| Formula | Case | Functional | Remark | Energy barrier ΔE for ferroelectric switching [meV per 4-atom cell] |
|---|---|---|---|---|
| single-layer SnS-type Pb₂SeTe with upper Pb/Se and lower Pb/Te atoms | uniform polarization switching, lattice not relaxed along the path | PBEsol | not checked against measurements | 0.22 |
| Janus monolayer of SnS-type SiGeSe₂ with the SiSe half above and the GeSe half below | uniform polarization switching, lattice not relaxed along the path | HSE06 on r2SCAN+rVV10 geometries | not checked against measurements; not at this method's own saddle | 689.36 |
| SnS-type PbSnSSe monolayer with an upper Sn–Se sublayer and a lower Pb–S sublayer | uniform polarization switching, lattice not relaxed along the path | r²SCAN | not checked against measurements | 17.54 |